- Sn2SiGe3 (space group P3m1), neutral Si vacancy (next to 4 Sn), 36-atom cell, from the pure elements: WC (remark: doubtful: it includes the strain energy of another functional's geometry) E_form 0.82 eV
- (100)-oriented orthorhombic GeMgN2 surface (space group Pna21), 5.5-Å-thick slab: LDA CBM depth below vacuum 3.66 eV
- Pt5NiGe3Si (space group Amm2), Sb substituting for Ge (7-fold site), 1 in 9: PET-MAD-S 1.6 (machine-learned potential) ΔE_sub 0.60 eV
- CN3NbTi3 (space group R3m), neutral Vac_C center, supercell size: 32 atoms, reference: pure elements: r²SCAN (remark: doubtful: it includes the strain energy of another functional's geometry) E_form 1.17 eV
- ZnCd3Te4 (space group P-43m): LDA mass density 6.013 g/cm^3, avg. NN distance r_NN 2.679 Å, lattice parameter a 6.317 Å, average distance between Zn and its 4 nearest neighbours 2.621 Å, average distance between Cd and its 4 nearest neighbours 2.776 Å
- Th2N2Se (space group I4/mmm), neutral N vacancy, 25-atom cell: r²SCAN mean radial shift ⟨Δr⟩ of the defect's first neighbours (negative if inward) 0.087 Å, maximum displacement of a host atom from its unrelaxed position 0.091 Å
- S3SeSn2, ultrathin sheet: RPBE+D3 CBM depth below vacuum 5.14 eV
- (100)-oriented AgLaOS surface (space group P4/nmm), 12.3-Å-thick slab: PBEsol CBM depth below vacuum 2.73 eV
- MoSi4W (space group C2/m): optB88-vdW (remark: doubtful: it includes the strain energy of another functional's geometry) formation energy per atom -0.26 eV per atom
- MoSe4W (space group Pmma), ultrathin sheet, 1L nanosheet: HSE06@PBE CBM depth below vacuum 3.30 eV
- WC-type NNb (space group P-6m2), neutral Vac_N center, supercell size: 36 atoms, chemical potential limit: Nb-rich: SevenNet-l3i5 (machine-learned potential) E_form 1.27 eV
- O3Pb2Sn (space group P21/m), ultrathin sheet, 1L nanosheet: MACE-MPA-0 (machine-learned potential) (remark: doubtful: it includes the strain energy of another functional's geometry) formation energy per atom -1.30 eV per atom
- Zn2SeTe (space group P3m1), (11-20) surface, 6.2 Å film: PW91 CBM depth below vacuum 3.42 eV
- Mo2SeTe3 (space group P3m1), As_Te center (site 3 of 3), substituted fraction x = 1/12: LDA (remark: doubtful: it includes the strain energy of another functional's geometry) ΔE_sub 0.67 eV
- B2InO6V (space group R-3): PBE+U net spin moment 0.20 Bohr magnetons per atom
- WN (space group P63mc), (10-10) surface, 5.0 Å film: PBEsol (remark: doubtful) electronic density of states near the Fermi level (within about 0.4 eV) 0.798 states/eV per atom